{"formula": "Sb4S3Se3", "case": "sheet, +1% biaxial strain in its plane", "xc": "SCAN", "remark": "doubtful", "electron affinity [eV]": 4.56}